| Compound | System | Method | Shortest adsorbate-to-substrate O–Mo bond distance [angstrom] | Adsorbate C–H bond length [angstrom] | Adsorbate C–O bond length [angstrom] |
|---|---|---|---|---|---|
| adsorbed CH3O on Mo(321) with preadsorbed F at 10.8 atoms/nm² | supercell area of 1.11 nm² | rev-vdW-DF2 | 2.08 | 1.10 | 1.46 |